DFT results

With r²SCAN+rVV10, we obtain for the HBr/TiN(100) adsorption system with a bare substrate (associative (non-dissociative) adsorption at 0.86 nm⁻²) (remark: the program warned about an electronic state; at best metastable, as a reacted form is lower in r2SCAN+rVV10) a shortest nonbonded distance from adsorbate Br to surface Ti of 3.70 Å and a largest change in Br-H bond length on adsorption of 0.015 Å.